Simulation summary

CaAl4O7 [C2/c] / r2SCAN meta-GGA / mean Bader basin volume (Ca) 12.6 Å³ / mean Bader basin volume (Al) 3.5 Å³ / mean Bader basin volume (O) 17.5 Å³
hexagonal Fe2Se3O9 [P6_3/m] / r2SCAN+U / mean Bader basin volume (Fe) 7.8 Å³ / mean Bader basin volume (Se) 17.1 Å³ / mean Bader basin volume (O) 14.6 Å³